Computed values

r²SCAN run on P42/mnm SnO2 containing 5.7×10²⁰ I atoms/cm³ in place of 1.04% of the O atoms, periodic array of neutral dopants, at the undoped r2SCAN lattice, site symmetry m, no spin-orbit coupling (remark: not checked against measurements; another form is close in energy, and other methods may prefer it) finished: penetration of the Fermi level into the rigid conduction band of the undoped host filled with as many electrons = 0.899 eV, rigid-band density of states at the Fermi level of the undoped host at the same electron concentration = 1.2e+21 per eV per cm³
r²SCAN+rVV10 run on Hf0.5Zr0.5O2 (polar orthorhombic, No. 29) doped with Mg and Nb on 6.25% and 12.5% of the cation sites respectively, stress-free, one quasi-random Hf13Zr13Nb4Mg2O64 cell, uniform polarization reversal with the polar and spacer layers swapping roles (remark: this method missed its lab check; real films switch at far lower fields) finished: homogeneous-switching coercive field from the path's steepest slope, forward = 8.4 MV/cm, theoretical intrinsic coercivity from the steepest slope of the polarization-reversal path, backward = 9.6 MV/cm
rev-vdW-DF2 run on uncoated TiC(100) substrate, ordered monolayer of the thiol C4H10S (R-SH → RS* + ½ H2, R = butyl), 3.57 molecules per nm², 1 per cell (remark: this kind of calculation missed its lab check; such tilts were far too large) finished: tilt angle of the tails relative to the surface normal = 65 °
harmonic transition-state theory on optB88-vdW//rev-vdW-DF2 run on cleavage reaction N2H4(a) → 2 NH2(a) on the N(CH3)2-covered Mo(321) facet (3.6 N(CH3)2 per square nanometre), 1.11 nm² cell (remark: the same calculation in rev-vdW-DF2 missed its lab check on clean surfaces' barriers; any barrier to entering the layer is left out) finished: log10 of the probability of reaction per impinging gas molecule at 300 °C, provided the layer does not block it = 0.0
PBE0-D3(BJ)//ωB97X-D3(BJ) run on the gas-phase addition W((CH3)3CN)2(N(CH3)2)2 + HCl → W((CH3)3CNH)((CH3)3CN)(N(CH3)2)2Cl (remark: not checked against measurements) finished: activation enthalpy ΔH‡ at 298 K for the singlet pathway from isolated reactants = -45.9 kJ mol⁻¹
r²SCAN run on amorphous InZnO_x (In/Zn = 1/3), Zn atom (bonded to 4 O and 1 H; to 5 O without the defect; 2.04 Å from the defect) at an O vacancy holding one H (charge +1; as H on metal; the missing O was bonded to 1 In and 3 Zn; nearest metals Zn at 1.7 Å, Zn at 2.2 Å, In at 2.2 Å, Zn at 2.5 Å and Zn at 3.2 Å) (remark: such values missed their lab check; a learned potential made the glass) finished: C_Q(⁶⁷Zn) = -9.3 MHz, electric-field-gradient (EFG) asymmetry η = 0.76
GGA-PBEsol run on α-cristobalite SiO2(101) with 4.9 single silanols per nm², band of the rock of CH3 bonded to N (mixed with the antisymmetric N-C stretch of CH3 bonded to N; the 3rd highest in wavenumber of 3 such; 6 modes per cell) at the reacting site after the step Mg-O-H* + Hf(NMe2)4 → Mg-O-Hf(NMe2)3* + HNMe2 (earlier: MgCp2 binds at O-H and loses Cp as CpH, then H2O replaces the grafted group's Cp with OH, releasing CpH), 1.6 nm² cell (remark: not checked against measurements; the product may have lower forms) finished: out-of-plane IR intensity per cell = 15 km/mol
RPBE on rescaled r²SCAN geometries run on VSi2 in P6222, free-standing 1.48 nm thick (0001) film, 7 atomic layers, 300 K, current along [10-10] (remark: not checked against measurements) finished: ballistic conductance per unit width = 5.97 G₀/nm, ballistic conductance per unit cross-sectional area = 0.310 ×10¹⁵ S/m², Sharvin conductance per unit area relative to the bulk value = 0.755, ratio of electrical conductivity to that of the bulk for a common constant relaxation time = 0.786, percentage of ballistic conductance carried by majority-spin electrons = 44 %
HSE run on gallium substituting for silicon near the interface of amorphous SiO2 on amorphous InGaZnO4, model 2, 5.7 Å into the amorphous SiO2 from interface 1, at a site bonded to 4 O (remark: one site in one model) finished: total spin magnetic moment (q = 0) = 1 Bohr magnetons, minimum bond length at the Ga atom (Ga–O bond), charge state 0 = 1.786 Å, intrinsic atomic orbital (IAO) partial charge of Ga in charge state 0 = 1.26 e, maximum on-site spin moment from Hirshfeld partitioning, on O, charge state 0 = 0.72 Bohr magnetons
r²SCAN run on Co atom dissolved interstitially in amorphous Si4O5N2, charge 0, mean over cells' lowest sites (remark: a learned potential made the glass; charge or spin leaves the guest in some cells) finished: QB(Co) = 0.56 e, total magnetization = 1 Bohr magnetons
HSE06 ΔSCF on r²SCAN+rVV10 geometries run on amorphous HfO2 surface at a coverage of 6.7 F atoms per nm², C atom (bonded to 3 H and C; 0.6 Å above the adsorbate-free surface's top heavy atom; one of 2 alike) of intact adsorbed AlEt3, coverage 0.84 per nm² (remark: not checked against measurements; one small patch, and a learned potential made the glass; the surface is metastable, as it has a lower form) finished: C 1s XPS chemical shift vs. C bonded to 3 H and one C in gaseous triethylaluminium = -0.47 eV
DFT-LDA run on cobalt-doped ZnO, rocksalt phase, doping level 16.7% of cation sites, stress-free, one quasi-random Zn40Co8O48 cell (remark: not checked against measurements) finished: lattice constant a = 4.199 Å
r²SCAN with HSE06 band edges run on Al7BN8 in Cm, Ba-for-Al substitution (Ba(Al)), an ordered alloy, on the 4b site with 4 N neighbours at a mean 1.90 Å, with the pure elements as reservoirs (remark: a lower state may be missing; not converged with the cell's size; not checked against measurements) finished: formation energy (EF = Eg/2) = 5.72 eV, stable charge state q at midgap EF = -1 e
rev-vdW-DF2 run on bare ruthenium (0001) substrate, band of the C-H stretch of CH3 bonded to N (the higher in wavenumber of 2 such; 2 modes per cell) at the reacting site before the step NMe2* → NMe* + CH3* (earlier: NMe2 is adsorbed alone), 1.0 nm² cell (remark: not checked against measurements) finished: out-of-plane IR intensity per cell = 47 km/mol
r²SCAN with HSE06 band edges run on GaAl3P4 in P-43m, Pd-for-Ga substitution (Pd(Ga)), an ordered alloy (remark: less sure for a partly filled d or f shell; a charge may not be stable) finished: double donor level (2+/1+) above Ev = 0.09 eV, double donor level (2+/1+) below Ec = 2.22 eV
harmonic transition-state theory on RPBE//rev-vdW-DF2 run on the reaction Ru(acac)2(CO)* → Ru(acac)(CO)* + acac* on Al/Ru-terminated RuAl(110), acac: acetylacetonate finished: log10 of the forward rate constant in s⁻¹ at 200 °C = 11.0, log10 of the forward rate constant in s⁻¹ at 300 °C = 11.4, log10 of the forward rate constant in s⁻¹ at 400 °C = 11.6, log10(k_rev/s⁻¹) at 300 °C, per site at unit coverages = 7.7
r²SCAN run on IrSi in Pnma, Mn on Ir's site finished: net Bader charge of manganese = 0.67 e, local magnetic moment on Mn = 3.22 Bohr magnetons, defect relaxation volume = -0.3 Å³, minimum Mn-Si distance = 2.46 Å, minimum Mn-Ir distance = 2.73 Å
r²SCAN+rVV10 run on isolated Pb atom on substrate-free 1T-SnS2 single layer with a cross-layer S vacancy pair on nearest-neighbour top and bottom sites (remark: not checked against measurements) finished: Eb for penetration through the sheet, from the most stable site = 2.06 eV
r²SCAN with a full core hole run on amorphous InZnO_x (In/Zn = 1/5), O atom (neighbours Zn at 1.97 Å (which has 4 O), Zn at 2.03 Å (5 O), In at 2.21 Å (6 O), In at 2.22 Å (6 O); 3.74 Å from the defect) at an O vacancy (charge +2; the missing O was bonded to 3 In; nearest metals In at 2.1 Å, In at 2.3 Å, In at 2.9 Å, Zn at 2.9 Å and Zn at 3.1 Å), 1 eV broadening, energy scale calibrated to ZnO's measured peak (remark: not checked against measurements; a learned potential made the glass; includes a lasting rearrangement of the glass) finished: O K-edge absorption cross section at the 1st of 3 peaks = 1.00 Mb, maximum cross-section σ_max of O K-edge absorption peak 2 of 3 = 1.00 Mb, O K-edge XAS peak height (absolute cross section, 3rd of 3 peaks) = 0.84 Mb
HISS run on α-alumina, Al interstitial (Al(i)), net spin 0 μB at charge -1 and 1 μB at charge -2, in a metastable form at charge -1 (remark: this method missed its lab check) finished: double acceptor level (1-/2-) above Ev = 8.15 eV, double acceptor level (1-/2-) below Ec = 1.30 eV
r²SCAN on HSE06 geometries run on wurtzite GaN in P63mc, Re on Ga's site, charge +3, spin 1/2, about Cs symmetry, nucleus: Re with 4 N at 1.86 to 1.88 Å, part of the defect and with the most spin finished: local spin population from Voronoi analysis = 0.628 electrons
r²SCAN with HSE06 band edges run on Ga7AlAs8 in F-43m, K-for-Al substitution (K(Al)), an ordered alloy, in the growth that favours it most, with chemical potentials relative to the elements of -1.08 eV for K and -1.06 eV for Al (remark: not converged with the cell's size; the defect may not keep this charge in a larger cell; not checked against measurements) finished: energy of formation for net charge +1 with the electron chemical potential at the VBM = 3.84 eV
LAK on r²SCAN geometries run on amorphous InZnO_x (In/Zn = 1/2), Zn atom (bonded to 4 O; 3.81 Å from the defect) at interstitial H (charge -1; as a hydroxyl; nearest metals In at 2.5 Å, In at 2.6 Å, In at 2.8 Å, In at 2.9 Å and In at 3.3 Å) (remark: such values missed their lab check; a learned potential made the glass; metals trap two of the electrons, and in HSE06 such forms are almost never as stable as charge +1; includes a lasting rearrangement of the glass) finished: C_Q(⁶⁷Zn) = -22.8 MHz
HSE06 on r²SCAN+rVV10 geometries run on antipolar orthorhombic (Pbca) HfO2 co-doped with 6.25 cat.% Al and 3.12 cat.% W, stress-free, one quasi-random Hf29Al2WO64 cell (remark: not checked against measurements) finished: ΔE relative to the polar Pca2_1 phase = 6.0 meV per formula unit
rev-vdW-DF2 run on PF3 adsorbed on Si-terminated PtSi(011) (axes b < a < c) precovered with 12.7 Pt per nm², 1.58 nm² cell (remark: the surface itself rearranges; the layer rearranges into a lower form than its reference; an adsorbed state may be short-lived; the layer has a lower arrangement that the search missed; the layer is metastable) finished: shortest P-Pt distance (adsorbate P, surface Pt) = 2.21 Å, longest F-P bond length in the adsorbate = 1.59 Å
r²SCAN+rVV10 run on 4H-SiC(11-20) with 0.9 HF nm⁻² adsorbed on the initially clean surface, 1.07 nm² cell finished: Q_Bader (mean) of added F bound to 1 Si = -0.89 e, r(F-Si), average bond length for added F atoms bonded to 1 Si = 1.594 Å
harmonic transition-state theory on rev-vdW-DF2 run on MoCl4* → MoCl3* + Cl* on Si-terminated Mo3Si(110) with 7.4 Cl nm⁻² preadsorbed, 1.35 nm² cell (remark: this method missed its lab check on clean surfaces' barriers; the layer rearranges into a higher form than its reference, and a lower one may exist; may be too fast, as any rise to the separated fragments isn't counted) finished: log10 of the forward rate constant in s⁻¹ at 200 °C = 9.5, log10 of the forward rate constant in s⁻¹ at 300 °C = 10.0, log10 of the forward rate constant in s⁻¹ at 400 °C = 10.3
r²SCAN run on amorphous multicomponent oxide with In, Ga and Zn cations in a mole ratio of 10:1:1, O atom (bonded to 3 In and 1 Ga; 2.62 Å from the defect) at an O vacancy holding two H (charge 0; as two H on metals; the missing O was bonded to 3 In and 1 Ga; nearest metals Ga at 1.8 Å, In at 2.3 Å, In at 2.4 Å, In at 2.5 Å and In at 3.6 Å) (remark: such values missed their lab check; a learned potential made the glass; includes a lasting rearrangement of the glass) finished: ¹⁷O NMR quadrupolar coupling parameter C_Q = -1.61 MHz, electric-field-gradient (EFG) asymmetry η = 0.16
LAK on r²SCAN geometries run on ZnSe (F-43m) with N on 1.56% of the Se sites (3.4×10²⁰ cm⁻³), periodic array of neutral dopants, at the undoped r2SCAN lattice, no spin-orbit coupling (remark: not checked against measurements) finished: VBM shift upon doping, with host-core alignment = 0.020 eV, unfolded weight at the valence band edge Ev = 97 %, percentage contribution of nitrogen to the valence band maximum (VBM) = 2.2 %, host-core-aligned shift of the conduction band minimum (CBM) with doping = -0.072 eV, unfolded spectral weight of the conduction band minimum = 96 %, projection of the CBM state onto N = 1.6 %
binary-encounter-Bethe (BEB) theory on Hartree-Fock orbitals with an ωB97M-V threshold run on gaseous MgCl, name: magnesium monochloride (remark: this method missed its lab check) finished: maximum total ionisation cross section by electron impact = 6.81 Å²
r²SCAN run on trinickel aluminide in Pm-3m, migration of the He interstitial, at the highest saddle for diffusion in three dimensions, He next to 1 Ni and 1 Al (remark: run without spin, though r2SCAN would give the crystal moments) finished: net Bader charge of helium = -0.18 e, volume of the He atom's Bader basin = 3.8 Å³
r²SCAN on HSE06 geometries run on HZO in Pc, F–Al complex (F(O)–Al(Zr)), polar orthorhombic phase, Hf and Zr in alternate (001) planes, charge -1, spin 1/2, on the O site with 1 Hf and 2 Zr at a mean 2.11 Å, about C1 symmetry, nucleus: Al with 5 O at 1.90 to 1.98 Å and 1 F at 1.93 Å, part of the defect, 3.95 Å from the atom with the most spin finished: e²qQ/h of ²⁷Al = 4.21 MHz, local spin population from Voronoi analysis = 0.000 electrons